{"formula": "LiNiMg2", "sg": "Fm-3m", "xc": "AM05", "electronic density of states near the Fermi level (within about 0.2 eV) [states/eV per atom]": 0.481, "average Fermi velocity [10⁵ m/s]": 6.523}
{"formula": "PbAg2CaSSe3", "sg": "P1", "case": "at 1.5 GPa", "xc": "HSE06 hybrid DFT", "electronic density of states near the Fermi level (within about 0.2 eV) [states/eV per atom]": 0.342}
{"formula": "Sn2NiCu4Ag", "sg": "Pm", "case": "-1% biaxial strain in the (010) plane", "xc": "BLYP", "electronic density of states near the Fermi level (within about 0.2 eV) [states/eV per atom]": 0.368}
{"formula": "SnNbTe4", "case": "ultrathin sheet", "xc": "DFT (PBEsol)", "electronic density of states near the Fermi level (within about 0.2 eV) [states/eV per atom]": 0.564}